Computed values

- amorphous multicomponent oxide with In, Ga and Zn cations in a mole ratio of 2:3:1, Ga atom (neighbours O at 1.84, 1.86, 1.87, 1.88 and 2.14 Å; nearest metal Zn at 3.05 Å; 2.36 Å from the defect) at interstitial H (charge +1; as a hydroxyl; nearest metals Ga at 2.4 Å, In at 2.4 Å, Zn at 2.5 Å, Ga at 2.6 Å and Ga at 2.9 Å): r2SCAN ΔSCF (remark: not checked against measurements; a learned potential made the glass; without the cell's charged background, about 0.2 eV higher per unit of positive charge) Ga 2p core-level binding energy shift relative to the Ga average in the defect-free film 0.11 eV
- amorphous InGaZnO4 generated with a cooling rate of 270 K/ps, Ga atom (neighbours O at 1.82, 1.83, 1.89 and 1.90 Å; nearest metal Ga at 2.81 Å), defect-free, quenched sample 6: HSE06 ΔSCF on r2SCAN geometries (remark: not checked against measurements; a learned potential made the glass) Ga 2p core-level binding energy shift relative to the Ga average in the defect-free film -0.02 eV
- amorphous Ga2O3, Ga atom (neighbours O at 1.84, 1.92 and 1.97 Å; H at 1.52 Å; nearest metal Ga at 2.89 Å; 1.52 Å from the defect) at interstitial H (charge -1; as H on metal; nearest metals Ga at 1.5 Å, Ga at 2.3 Å, Ga at 3.0 Å, Ga at 3.4 Å and Ga at 3.5 Å): r2SCAN ΔSCF (remark: not checked against measurements; a learned potential made the glass; usually not the lowest form at this charge; includes a lasting rearrangement of the glass; without the cell's charged background, about 0.2 eV higher per unit of positive charge) Ga 2p core-level binding energy shift relative to the Ga average in the defect-free film -0.15 eV
- Ga-Zn-O in the amorphous phase (Ga:Zn at. ratio 1:2), Ga atom (neighbours O at 1.92, 1.93, 1.96 and 1.99 Å; H at 1.62 Å; nearest metal Zn at 2.97 Å; 1.62 Å from the defect) at an O vacancy holding two H (charge 0; as two H on metals; the missing O was bonded to 1 Ga and 3 Zn; nearest metals Zn at 1.6 Å, Ga at 1.9 Å, Zn at 1.9 Å, Zn at 3.0 Å and Zn at 3.2 Å): LAK ΔSCF on r2SCAN geometries (remark: not checked against measurements; a learned potential made the glass) Ga 2p core-level binding energy shift relative to the Ga average in the defect-free film -0.22 eV
- Al2O3/In0.5Ga0.5As(001) stack (cation-terminated substrate), Ga atom (bonded to 3 As at 2.38 to 2.44 Å; 3.2 Å from the defect's centre; 3.9 Å into the In0.5Ga0.5As from the interface) at an As vacancy (charge +1; 1.9 Å into the In0.5Ga0.5As from the interface) in a stack: HSE06 ΔSCF (remark: atoms' shifts narrowly missed their lab check; one small model of the interface; the alloy is an ordered stand-in) defect-induced shift in the Ga 2p binding energy of the same atom 0.52 eV
- amorphous In-Ga-Zn oxide (In:Ga:Zn = 1:1:4), Ga atom (with a share of the trapped electrons; neighbours O at 1.84, 1.86 and 1.90 Å; nearest metal Zn at 2.51 Å; 1.63 Å from the defect) at an O vacancy (charge 0; the missing O was bonded to 1 Ga and 2 Zn; nearest metals Zn at 1.5 Å, Ga at 1.6 Å, Zn at 1.8 Å, Zn at 3.4 Å and In at 3.6 Å): r2SCAN ΔSCF (remark: not checked against measurements; a learned potential made the glass) Ga 2p core-level binding energy shift relative to the Ga average in the defect-free film -0.62 eV
- bilayer of a-HfO2 on top of a-InGaZnO4, Ga atom (bonded to 5 O at 1.89 to 2.18 Å; 4.7 Å into the amorphous InGaZnO4 from the interface) in a stack: HSE06 ΔSCF (remark: atoms' shifts narrowly missed their lab check; one small model of the interface) ΔE_B(Ga 2p) referenced to the average line position inside the a-InGaZnO4 layer 0.11 eV
- amorphous multicomponent oxide with In, Ga and Zn cations in a mole ratio of 1:3:2, Ga atom (with a share of the trapped electrons; neighbours O at 1.84, 1.85 and 1.89 Å; nearest metal Ga at 2.87 Å; 1.67 Å from the defect) at an O vacancy (charge 0; the missing O was bonded to 2 Ga and 1 Zn; nearest metals Ga at 1.6 Å, Ga at 1.7 Å, Zn at 1.8 Å, Ga at 3.7 Å and Zn at 3.9 Å): r2SCAN ΔSCF (remark: not checked against measurements; a learned potential made the glass) Ga 2p core-level binding energy shift relative to the Ga average in the defect-free film -0.32 eV
- amorphous multicomponent oxide with In, Ga and Zn cations in a mole ratio of 2:2:1, Ga atom (neighbours O at 1.84, 1.85, 1.86 and 1.89 Å; nearest metal Ga at 2.97 Å; 2.32 Å from the defect) at interstitial H (charge +1; as a hydroxyl; nearest metals Ga at 2.3 Å, Zn at 2.6 Å, Ga at 2.9 Å, In at 3.1 Å and Ga at 3.2 Å): r2SCAN ΔSCF (remark: not checked against measurements; a learned potential made the glass; includes a lasting rearrangement of the glass; without the cell's charged background, about 0.2 eV higher per unit of positive charge) Ga 2p core-level binding energy shift relative to the Ga average in the defect-free film 0.42 eV
- SiO2/GaN stack with interfaces on the polar GaN faces, Ga atom (bonded to 3 O at 1.80 to 1.83 Å and 1 N at 1.98 Å; 1.2 Å into the amorphous SiO2 from the interface at the N face (000-1) of GaN) in a stack: PBEsol ΔSCF on HSE06 geometries (remark: atoms' shifts narrowly missed their lab check; one small model of the interface; includes this model's interface dipole) Ga 2p core-electron binding energy shift (ΔCEBE), with the GaN interior average set to zero 0.21 eV, initial-state Ga 2p binding-energy shift with respect to the average line position in the GaN interior -0.67 eV, final-state (relaxation) component of the Ga 2p chemical shift referenced to the mean peak position inside the GaN 0.88 eV
- amorphous multicomponent oxide with In, Ga and Zn cations in a mole ratio of 2:1:2, Ga atom (with a share of the trapped electrons; neighbours O at 1.90, 1.93, 1.93 and 2.11 Å; nearest metal Zn at 2.52 Å; 1.67 Å from the defect) at an O vacancy (charge 0; the missing O was bonded to 1 In, 1 Ga and 2 Zn; nearest metals Zn at 1.5 Å, Ga at 1.7 Å, In at 1.9 Å, Zn at 2.6 Å and Zn at 3.6 Å): HSE06 ΔSCF on r2SCAN geometries (remark: not checked against measurements; a learned potential made the glass) Ga 2p core-level binding energy shift relative to the Ga average in the defect-free film -0.20 eV
- amorphous SiO2 on β-Ga2O3(010), Ga atom (bonded to 4 O at 1.78 to 1.86 Å; 0.6 Å into the β-Ga2O3 from the interface) in a stack: HSE06 ΔSCF (remark: atoms' shifts narrowly missed their lab check; one small model of the interface) ΔBE of Ga 2p (reference: mean line inside β-Ga2O3) -0.07 eV
- bilayer of a-Al2O3 on top of a-InGaZnO4, Ga atom (bonded to 4 O at 1.88 to 2.15 Å and 1 N at 2.04 Å; bonded to the added N; 1.1 Å into the amorphous InGaZnO4 from the interface) at an O vacancy with added N (charge +1; 0.1 Å into the amorphous InGaZnO4 from the interface) in a stack: HSE06 ΔSCF (remark: atoms' shifts narrowly missed their lab check; one small model of the interface; includes a wider rearrangement of the stack) defect-induced shift in the Ga 2p binding energy of the same atom 0.21 eV
- amorphous multicomponent oxide with In, Ga and Zn cations in a mole ratio of 3:1:1, Ga atom (neighbours O at 1.84, 1.88 and 1.89 Å; H at 1.59 Å; nearest metal Ga at 2.88 Å; 1.59 Å from the defect) at an O vacancy holding one H (charge -1; as H on metal; the missing O was bonded to 2 In and 1 Ga; nearest metals Ga at 1.9 Å, In at 2.2 Å, In at 2.5 Å, In at 3.5 Å and In at 3.7 Å): HSE06 ΔSCF on r2SCAN geometries (remark: not checked against measurements; a learned potential made the glass; it may ionize in a larger cell; metals trap two of the electrons, and in HSE06 such forms are almost never as stable as charge +1; without the cell's charged background, about 0.2 eV higher per unit of positive charge) Ga 2p core-level binding energy shift relative to the Ga average in the defect-free film 0.08 eV
- amorphous multicomponent oxide with In, Ga and Zn cations in a mole ratio of 1:4:1, Ga atom (with a share of the trapped electrons; neighbours O at 1.87, 1.89 and 1.93 Å; nearest metal In at 2.60 Å; 3.46 Å from the defect) at interstitial H (charge -1; as a hydroxyl; nearest metals Ga at 2.4 Å, Ga at 2.4 Å, Ga at 2.5 Å, In at 2.7 Å and In at 2.9 Å): LAK ΔSCF on r2SCAN geometries (remark: not checked against measurements; a learned potential made the glass; metals trap two of the electrons, and in HSE06 such forms are almost never as stable as charge +1; includes a lasting rearrangement of the glass; without the cell's charged background, about 0.2 eV higher per unit of positive charge) Ga 2p core-level binding energy shift relative to the Ga average in the defect-free film -0.46 eV
- amorphous Al2O3 on amorphous InGa3Zn2O8, Ga atom (bonded to 5 O at 1.88 to 1.96 Å; 5.2 Å into the amorphous InGa3Zn2O8 from the interface) in a stack: PBEsol ΔSCF on HSE06 geometries (remark: atoms' shifts narrowly missed their lab check; one small model of the interface) ΔE_B(Ga 2p) referenced to the average line position inside the a-InGa3Zn2O8 layer -0.16 eV, initial-state shift ΔE_B of the Ga 2p level relative to its mean in the interior of the amorphous InGa3Zn2O8 -0.17 eV, ΔBE(Ga 2p) from final-state screening (vs. a-InGa3Zn2O8 interior average) 0.01 eV
- zinc-blende GaAs (space group F-43m), N on As's site next to Si on As's site, charge -1, atom: Ga with 1 N at 2.10 Å, 1 Si at 2.42 Å and 2 As at 2.54 Å, 2.1 Å from the defect: HSE06 ΔSCF on r2SCAN geometries (remark: such values missed their lab check, which had only other elements; one k-point can split like atoms by about 0.3 eV) change in gallium 2p binding energy from its perfect-crystal value -0.28 eV
- amorphous multicomponent oxide with In, Ga and Zn cations in a mole ratio of 5:1:3, Ga atom (neighbours O at 1.89, 1.91, 1.98 and 2.11 Å; H at 1.61 Å; nearest metal In at 2.99 Å; 1.61 Å from the defect) at an O vacancy holding one H (charge -1; as H on metal; the missing O was bonded to 1 Ga and 2 Zn; nearest metals In at 1.6 Å, In at 1.8 Å, Zn at 1.9 Å, Zn at 3.5 Å and In at 3.6 Å): HSE06 ΔSCF on r2SCAN geometries (remark: not checked against measurements; a learned potential made the glass; it may ionize in a larger cell; metals trap two of the electrons, and in HSE06 such forms are almost never as stable as charge +1; without the cell's charged background, about 0.2 eV higher per unit of positive charge) Ga 2p core-level binding energy shift relative to the Ga average in the defect-free film 0.35 eV
- amorphous multicomponent oxide with In, Ga and Zn cations in a mole ratio of 1:3:6, Ga atom (neighbours O at 1.80, 1.83 and 1.85 Å; H at 1.66 Å; nearest metal Zn at 3.09 Å; 1.66 Å from the defect) at an O vacancy holding two H (charge 0; as two H on metals; the missing O was bonded to 1 In, 1 Ga and 2 Zn; nearest metals Ga at 1.8 Å, Zn at 1.8 Å, Zn at 2.5 Å, In at 2.9 Å and Zn at 3.5 Å): HSE06 ΔSCF on r2SCAN geometries (remark: not checked against measurements; a learned potential made the glass; includes a lasting rearrangement of the glass) Ga 2p core-level binding energy shift relative to the Ga average in the defect-free film 0.03 eV
- amorphous multicomponent oxide with In, Ga and Zn cations in a mole ratio of 1:2:1, Ga atom (neighbours O at 1.81, 1.84 and 1.85 Å; H at 1.74 Å; nearest metal In at 3.04 Å; 1.74 Å from the defect) at an O vacancy holding one H (charge +1; as H on metal; the missing O was bonded to 1 In and 2 Ga; nearest metals Ga at 1.9 Å, In at 2.0 Å, Ga at 2.9 Å, In at 3.1 Å and Zn at 3.3 Å): HSE06 ΔSCF on r2SCAN geometries (remark: not checked against measurements; a learned potential made the glass; includes a lasting rearrangement of the glass; without the cell's charged background, about 0.2 eV higher per unit of positive charge) Ga 2p core-level binding energy shift relative to the Ga average in the defect-free film 0.18 eV
- Ga-Zn-O in the amorphous phase (Ga:Zn at. ratio 5:1), Ga atom (with a share of the trapped electrons; neighbours O at 1.86, 1.95 and 1.96 Å; H at 1.90 Å; nearest metal Ga at 2.48 Å; 1.52 Å from the defect) at an O vacancy holding one H (charge -1; as H on metal; the missing O was bonded to 3 Ga; nearest metals Ga at 1.5 Å, Ga at 1.7 Å, Ga at 2.1 Å, Ga at 3.2 Å and Ga at 3.4 Å): r2SCAN ΔSCF (remark: not checked against measurements; a learned potential made the glass; metals trap two of the electrons, and in HSE06 such forms are almost never as stable as charge +1; without the cell's charged background, about 0.2 eV higher per unit of positive charge) Ga 2p core-level binding energy shift relative to the Ga average in the defect-free film -0.73 eV
- amorphous In-Ga-Zn oxide (In:Ga:Zn = 2:1:3), Ga atom (neighbours O at 1.84, 1.85 and 1.86 Å; H at 1.61 Å; nearest metal In at 3.03 Å; 1.61 Å from the defect) at an O vacancy holding two H (charge 0; as two H on metals; the missing O was bonded to 1 In, 1 Ga and 2 Zn; nearest metals Ga at 1.9 Å, Zn at 2.1 Å, Zn at 2.1 Å, In at 2.4 Å and Zn at 3.3 Å): r2SCAN ΔSCF (remark: not checked against measurements; a learned potential made the glass) Ga 2p core-level binding energy shift relative to the Ga average in the defect-free film 0.08 eV
- amorphous multicomponent oxide with In, Ga and Zn cations in a mole ratio of 1:1:2, nearest metal to an H on metal at an O vacancy holding one H (charge -1; with two electrons trapped on metals): r2SCAN ΔSCF (remark: not checked against measurements; a learned potential made the glass; without the cell's charged background, about 0.2 eV higher per unit of positive charge; most sites may ionize in a larger cell; some sites include a lasting rearrangement of the glass; most sites are probably less stable than at charge +1) mean shift in Ga 2p core-electron binding energy (ΔCEBE) across 5 sites where the atom is gallium, measured from that element's average in the defect-free film -0.09 eV, lowest Ga 2p chemical shift from the mean gallium binding energy in the defect-free film (5 sites where the atom is gallium) -0.27 eV, highest gallium 2p binding-energy shift among the 5 sites occupied by gallium, with that element's mean in the defect-free film taken as zero 0.35 eV
- pseudomorphic Al0.25Ga0.75N/GaN(0001), Ga atom (bonded to 4 N at 1.95 to 1.96 Å; 1.0 Å into the GaN from the interface at the Ga face (0001) of GaN) in a stack: r2SCAN ΔSCF on HSE06 geometries (remark: atoms' shifts narrowly missed their lab check; one small model of the interface; the alloy is an ordered stand-in) Ga 2p core-electron binding energy shift (ΔCEBE), with the GaN interior average set to zero 0.06 eV